Computed values

Within r2SCAN+U+rVV10, Tl2AgCrI6 (R3) is found to have a nearest-neighbour Cr–I distance of 2.72 Å, a nearest-neighbour Ag–I distance of 2.75 Å, a nearest-neighbour Tl–Ag distance of 3.05 Å and a nearest-neighbour Tl–I distance of 3.46 Å. La$_{5}$Y$_{3}$ (P4/mmm) was studied in r2SCAN, where its nearest-neighbour La–Y distance equals 3.65 Å and its La–La nearest-neighbor distance equals 3.73 Å. CsLaTe$_{4}$ (P4/nbm) was studied in r2SCAN+rVV10, where its Te–Te nearest-neighbor distance equals 2.79 Å, its nearest-neighbour La–Te distance equals 3.33 Å and its nearest-neighbour Cs–Te distance equals 3.92 Å. ScCoB4 (Pbam) was studied in r2SCAN, where its B–B nearest-neighbor distance equals 1.68 Å, its nearest-neighbour Co–B distance equals 2.12 Å and its nearest-neighbour Sc–B distance equals 2.46 Å. LaYGaAl (F$\bar{4}$3m) was studied in r2SCAN, where its nearest-neighbour La–Al distance equals 3.20 Å, its nearest-neighbour La–Ga distance equals 3.20 Å and its nearest-neighbour Y–Ga distance equals 3.20 Å. Within r2SCAN, CuTeF$_{6}$ (C2/c) is found to have a nearest-neighbour Cu–F distance of 1.94 Å and a nearest-neighbour Te–F distance of 2.03 Å. Rb$_{2}$Na$_{2}$PaSe$_{4}$ (C2/m) was studied in r2SCAN+rVV10, where its nearest-neighbour Na–Se distance equals 2.75 Å, its nearest-neighbour Pa–Se distance equals 2.89 Å and its nearest-neighbour Rb–Se distance equals 3.44 Å. Y$_{3}$HfZn$_{4}$ (P4/mmm) was studied in r2SCAN, where its nearest-neighbour Hf–Zn distance equals 2.86 Å and its nearest-neighbour Y–Zn distance equals 3.06 Å. Na2Cu2USe4 (C2/m) was studied in r2SCAN, where its nearest-neighbour Cu–Se distance equals 2.44 Å, its nearest-neighbour U–Se distance equals 2.83 Å and its nearest-neighbour Na–Se distance equals 3.01 Å. AuSnNb2S4 (P-3m1) was studied in r2SCAN, where its nearest-neighbour Au–S distance equals 2.32 Å, its nearest-neighbour Nb–S distance equals 2.47 Å and its nearest-neighbour Sn–S distance equals 2.81 Å. Within r2SCAN+U, KGdNiO3 (Cmcm) is found to have a nearest-neighbour Ni–O distance of 1.91 Å, a nearest-neighbour Gd–O distance of 2.30 Å and a nearest-neighbour K–O distance of 2.84 Å. Within r2SCAN, V$_{3}$WCr$_{2}$ (P4/mmm) is found to have a nearest-neighbour V–Cr distance of 2.56 Å and a nearest-neighbour V–W distance of 2.64 Å.